First-principles data

tetragonal ordered Zn0.25Cd0.75Se (space group I-42m); PBE+D3(BJ); m_e* 0.14 m_0
monoclinic Ge2Sb2Se5 (space group Cm); LDA; enthalpy of formation -0.2 eV atom⁻¹
Au2In3Sb (space group R3m), neutral Sb-on-Au antisite (next to 5 In and 3 Sb), under +2% of biaxial strain in the (0001) plane (on the ordered crystal's own axes), 24-atom cell, from the pure elements; optB88-vdW (remark: doubtful: it includes the strain energy of another functional's geometry); E_form 1.9 eV
InTe, film with its surfaces parallel to the (001) planes, t ≈ 9 Å, outermost In atoms replaced with Cd; AM05; WF 4.5 eV